Computed values

TASK on r²SCAN geometries predicts that MgZnO2 (Pmc21) with Ge on 3.12% of the Mg sites (6.6×10²⁰ cm⁻³) (ordered alloy, periodic array of neutral dopants, at the undoped r2SCAN lattice, no spin-orbit coupling) (remark: not checked against measurements) has a calculated ε̄ − E<sub>V</sub> of the second-lowest in-gap impurity band of 1.61 eV, a calculated E<sub>min</sub> − E<sub>VBM</sub> of the second-lowest impurity band in the gap of 1.57 eV, a calculated top of the second-lowest impurity band in the gap above the valence band edge of 1.62 eV, an occupation fraction of the 2nd-lowest gap-state impurity band of 100 %, a localisation on Ge of the next-to-lowest impurity band in the gap of 30 % and a weight on atoms neighboring Ge of the second-lowest impurity band in the band gap of 56 %.
LAK on r²SCAN geometries gives Ce-doped rutile GeO<sub>2</sub> (P42/mnm) with 4.17% of the Ge sites substituted (1.5×10²¹ cm⁻³) (neutral dopant array, unrelaxed cell (undoped r2SCAN lattice), site symmetry mmm, SOC off) (remark: not checked against measurements; another form is close in energy, and other methods may prefer it) a calculated ε̄ − E<sub>V</sub> of the second-lowest in-gap impurity band of 3.05 eV, a calculated E<sub>min</sub> − E<sub>VBM</sub> of the second-lowest impurity band in the gap of 3.02 eV, a calculated top of the second-lowest impurity band in the gap above the valence band edge of 3.09 eV, an occupation fraction of the 2nd-lowest gap-state impurity band of 0.0 %, a localisation on Ce of the next-to-lowest impurity band in the gap of 97 % and a weight on atoms neighboring Ce of the second-lowest impurity band in the band gap of 1 %.
LAK on r²SCAN geometries predicts that Mg-doped 4H-SiC (P6₃mc, 3.0×10²¹ cm⁻³, 6.25% of C sites substituted) (periodic array of neutral dopants, site beside 4 Si (quasi-cubic), at the undoped r2SCAN lattice, site symmetry 1, no spin-orbit coupling) (remark: not checked against measurements; the structure may be peculiar to so small a cell; another form is close in energy, and other methods may prefer it) has a calculated ε̄ − E<sub>V</sub> of the second-lowest in-gap impurity band of 2.43 eV, a calculated E<sub>min</sub> − E<sub>VBM</sub> of the second-lowest impurity band in the gap of 2.25 eV, a calculated top of the second-lowest impurity band in the gap above the valence band edge of 2.60 eV, an occupation fraction of the 2nd-lowest gap-state impurity band of 100 %, a localisation on Mg of the next-to-lowest impurity band in the gap of 5 % and a weight on atoms neighboring Mg of the second-lowest impurity band in the band gap of 43 %.
r²SCAN gives In2O3 (Ia-3) with I on 1.04% of the O sites (4.8×10²⁰ cm⁻³) (periodic array of neutral dopants, at the undoped r2SCAN lattice, no spin-orbit coupling) (remark: not checked against measurements) a calculated ε̄ − E<sub>V</sub> of the second-lowest in-gap impurity band of 0.47 eV, a calculated E<sub>min</sub> − E<sub>VBM</sub> of the second-lowest impurity band in the gap of 0.46 eV, a calculated top of the second-lowest impurity band in the gap above the valence band edge of 0.48 eV, an occupation fraction of the 2nd-lowest gap-state impurity band of 100 %, a localisation on I of the next-to-lowest impurity band in the gap of 22 % and a weight on atoms neighboring I of the second-lowest impurity band in the band gap of 4 %.
r²SCAN predicts that MgZnO<sub>2</sub> (Pmc21) with 6.25% of the Mg sites occupied by Sb (1.3×10²¹ cm⁻³) (ordered alloy, charge-neutral dopants repeated periodically, cell at the pristine-host r2SCAN lattice, dopant site symmetry m (Cs), spin-orbit omitted) (remark: not checked against measurements; another form is close in energy, and other methods may prefer it) has a calculated ε̄ − E<sub>V</sub> of the second-lowest in-gap impurity band of 0.66 eV, a calculated E<sub>min</sub> − E<sub>VBM</sub> of the second-lowest impurity band in the gap of 0.55 eV, a calculated top of the second-lowest impurity band in the gap above the valence band edge of 0.68 eV, an occupation fraction of the 2nd-lowest gap-state impurity band of 100 %, a localisation on Sb of the next-to-lowest impurity band in the gap of 23 % and a weight on atoms neighboring Sb of the second-lowest impurity band in the band gap of 55 %.